According to RPBE, substitutional Mg on a Ti site at the C54 TiSi2(001)/Si-terminated 3C-SiC(111) coincidence interface (area per solute 0.59 nm², commensurate at 3:7 surface cells, twist angle of 10.7°, in-plane strains of 1.6% and 1% in SiC, lattice axes labelled a < b < c) (remark: the same calculation in r2SCAN missed its lab check; an idealized interface, with no sites tried inside the SiC) has a Rice-Wang embrittlement energy per solute atom, signed negative for embrittlers and positive for cohesion enhancers, solute ending up on the TiSi2 fracture surface of -1.07 eV. At the PBEsol level, Mn at the Σ5 (001) twist GB in bcc Mo (Γ = 1/0.99 atoms/nm²) (remark: only its sign in r2SCAN was checked against measurements) shows an effect of solute on work of separation, per solute atom, Rice-Wang (positive = cohesion-enhancing, negative = embrittling), ground-state solute site on either fracture surface of -0.01 eV.